## monoclinic AlZr2Se6 (No. 11)
r2SCAN+rVV10 results
mean atomic volume: 24.8 Å³/atom

## hexagonal Co2TaGe (No. 194), double counting: fixed, bands: pbesol, kelvin: 600
PBEsol+DMFT at 600 K with a fixed double counting, paramagnetic results
gap in the paramagnetic DMFT spectral function: 0.0 eV
m*/m_band (DMFT): 1.31
Sommerfeld constant per formula unit calculated within DMFT: 9.3 mJ/(mol K²)
largest dynamically screened local magnetic moment along a single axis in the paramagnetic phase (DMFT): 0.16 μ_B
max. local √⟨m_z²⟩ (DMFT): 1.41 μ_B

## orthorhombic SrRh2Se4 (No. 29)
r2SCAN meta-GGA results
formation energy: -1.00 eV/atom

## tetragonal Fe2Pd3Si (No. 123)
r2SCAN meta-GGA results
rigidity modulus: 53 GPa
Young modulus: 145 GPa

## Mn2NF (P4/nmm)
r2SCAN meta-GGA results
formation energy: -1.24 eV/atom

## tetragonal Mn4Co8Si2AsP (No. 123)
r2SCAN meta-GGA results
net spin moment: 1.38 μ_B/atom

## tetragonal TiTcO4 (No. 113)
r2SCAN meta-GGA results
ρ_calc: 5.40 g cm⁻³
signed distance to the hull of all other phases (positive above): 8 meV/atom
cohesive energy per atom: 6.21 eV/atom

## orthorhombic Sr3La2As4 (No. 63)
r2SCAN meta-GGA results
mean atomic volume: 32.8 Å³/atom